DFT results

At the r2SCAN level, Gd3TaO7 (P-1) shows a rigidity modulus of 83.4 GPa, a modulus of elasticity of 214 GPa, a Poisson's ratio ν of 0.28, a mass per unit volume of 8.39 g cm⁻³, a modulus of hydrostatic compression of 161 GPa and a Ranganathan–Ostoja-Starzewski anisotropy index of 0.19.

According to r2SCAN+rVV10, Ba2Ca2Bi2Se (I4/mmm) has a rigidity modulus of 22.1 GPa, a modulus of elasticity of 54.5 GPa, a Poisson's ratio ν of 0.24, a mass per unit volume of 5.36 g cm⁻³, a modulus of hydrostatic compression of 34.3 GPa and a Ranganathan–Ostoja-Starzewski anisotropy index of 1.0.